α-Al2O3 [R-3c], Ge on Al's site next to a vacancy of O, charge -2, spin 1/2, about C1 symmetry by DD-PBE0 on HSE06 geometries => summed spin population Σρ(Al) 0.16 electrons, summed spin population Σρ(Ge) 0.52 electrons, summed spin population Σρ(O) 0.32 electrons
amorphous InGaZnO_x (In/Ga/Zn molar ratio 4/2/3), Zn atom (neighbours O at 1.87, 1.96, 1.99 and 2.13 Å; nearest metal Zn at 3.12 Å), pristine, quenched model 6 by HSE06 ΔSCF on r2SCAN geometries (remark: not checked against measurements; a learned potential made the glass) => Zn 2p binding energy relative to the average for zinc in the defect-free film 0.26 eV
free pair of neutral sodium and nickel atoms, lowest electronic state found, unrestricted calculation by scalar-relativistic r2SCAN => net number of unpaired electrons at 0.15 Å 1, net number of unpaired electrons at 0.2 Å 1, net number of unpaired electrons at 0.25 Å 1, net number of unpaired electrons at 0.3 Å 1, net number of unpaired electrons at 0.35 Å 1, net number of unpaired electrons at 0.4 Å 1
Cl-terminated Si(111) with one Cl per top-layer Si atom, etch step (*Si)3SiCl + Cl(g) → (*Si)2SiCl2 + *Si• (Cl• breaking the Si-Si back bond), 1.15 nm² slab cell by r2SCAN+rVV10 (remark: this method missed its lab check on barriers; its electronic state is in doubt; semilocal DFT tends to lower or remove radicals' barriers; the etchant has already bound at the start; the saddle covers only part of the step; the saddle may be that of another motion) => activation barrier in the reverse direction 0.14 eV
Pt3 cluster adsorbed on the bare (100) surface of distorted cubic TaN, most stable flat-lying geometry by GGA-PBEsol (remark: a soft, vacancy-free slab, unlike the real crystal) => minimum Pt-Pt interatomic distance in the cluster 2.58 Å, shortest interatomic distance to N in the surface 2.62 Å, Bader net charge on the supported cluster (positive = electron-deficient) -1.67 e, cluster net spin magnetic moment from Hirshfeld analysis 0.0 Bohr magnetons, energy to detach the cluster from the support with its shape held frozen (positive if bound) 10.39 eV
bilayer of WSSe (S-W-Se from the bottom) on WSe2 midway between AbA BaB and AbA CbC stacking, stacking sequence read from the bottom up, capital letters denote anions, lattice-matched by strain by RPA@PBEsol on r2SCAN+rVV10 geometries (remark: not checked against measurements; sensitive to the layer spacing, which this method didn't relax) => ΔE$_{tot}$ w.r.t. AbA BaB stacking 22.18 meV per unit cell
Ir self-diffusion along the Σ3 (112)[1-10] symmetric tilt grain boundary in fcc Ir by GGA-PBEsol (remark: the same calculation in r2SCAN missed its lab check) => Q along [1-10] (formation + migration) 3.34 eV, Q along [11-1] (formation + migration) 2.92 eV, activation energy difference relative to bulk diffusion, along the easiest direction -1.79 eV
the aqueous cleavage of the Si-C bond of Si(CH2SiH3)(OH)2-CH2SiH3 (a cluster model of SiC or SiCO) by acid hydrolysis with H3O⁺, 3 further explicit waters, etchant at 1 mol/L, direct path with no adduct by DLPNO-CCSD(T)/CBS//B3LYP-D4 plus ωB97M-V/SMD solvation (remark: this method missed its lab check; probably too high, as the hydronium must stay beside the bond) => Gibbs free energy of the reactant complex relative to the separated reactants at 25 °C 31.8 kJ/mol, Gibbs free energy of the first transition state (H transfer) relative to the separated reactants at 25 °C 164.7 kJ/mol, free energy of the intermediate before bond cleavage with respect to the isolated reactants at 25 °C 134.4 kJ/mol, G$_{rel}$ of the product complex (25 °C, reference: infinitely separated reactants) -39.1 kJ/mol
amorphous In-Ga-Zn oxide (In:Ga:Zn = 1:1:2), O atom (neighbours Ga at 1.85 Å (which has 4 O), Zn at 1.98 Å (3 O), Zn at 2.01 Å (4 O), Zn at 2.29 Å (4 O); 2.66 Å from the defect) at an O vacancy holding one H (charge -1; as H on metal; the missing O was bonded to 1 In and 2 Zn; nearest metals Zn at 1.6 Å, Zn at 1.9 Å, In at 2.0 Å, Zn at 3.0 Å and Zn at 3.1 Å) by LAK on r2SCAN geometries (remark: such values missed their lab check; a learned potential made the glass; it may ionize in a larger cell; metals trap two of the electrons, and in HSE06 such forms are almost never as stable as charge +1) => ¹⁷O quadrupole coupling constant (C_Q) -3.42 MHz, electric-field-gradient (EFG) asymmetry η 0.64
the reaction RuCl* → Ru* + Cl* on Al-terminated RuAl(100) by r2SCAN+rVV10//rev-vdW-DF2 (remark: the same calculation in rev-vdW-DF2 missed its lab check) => activation energy (E$_{a}$) relative to the adsorbed reactant state 0.62 eV
4H-CSi, N incorporated on the C sublattice complexed with an interstitial H atom, 4H polytype, charge +1, spin 1/2, on the quasi-cubic site of C, about Cs symmetry, nucleus: Si with 4 C at 1.88 to 1.91 Å and 1 H at 2.00 Å, 2.0 Å from the atom with the most spin by HSE (remark: this charge is never the stable one) => Voronoi atomic spin population ρ 0.012 electrons, site-projected net spin of s character (PAW sphere) 0.005 electrons, local p-channel spin population (PAW-sphere projection) -0.004 electrons, atomic d spin population ρ$_{d}$ (PAW sphere) 0.010 electrons
the gas-phase ligand exchange Ir(CH2CHCH2)(CO)3 + AlH3 → IrH(CO)3 + AlH2(CH2CHCH2) by r2SCAN-D4//ωB97X-D3(BJ) (remark: not checked against measurements) => heat of reaction ΔH at 298 K -16.6 kJ/mol